Computed values

CCSD(T)//ωB97X-D3(BJ) gives the ionizing collision of an electron with a free (CH$_2$SiH$_3$)$_2$ molecule producing SiH$_3$CH$_2$CH$_2$SiH$_2$ + H⁺ + 2e (parent molecule: 1,4-disilabutane) (remark: not checked against measurements) a 0 K thermochemical threshold energy of 17.52 eV.
PBE0-D3(BJ)//ωB97X-D3(BJ) gives the gas-phase ion-pair dissociation e⁻ + BClBr → BBr⁺ + Cl⁻ + e⁻ (remark: not checked against measurements) a 0 K thermochemical threshold energy of 9.79 eV.
r²SCAN-D4//ωB97X-D3(BJ) predicts that the gas-phase dissociative electron attachment e⁻ + GeI3 → GeI2 + I⁻ (remark: not checked against measurements) has a 0 K thermochemical threshold energy of -1.77 eV.
r²SCAN-D4//ωB97X-D3(BJ) gives the gas-phase ion-pair dissociation e⁻ + AsF$_2$Br → AsFBr⁺ + F⁻ + e⁻ (remark: not checked against measurements) a 0 K thermochemical threshold energy of 10.10 eV.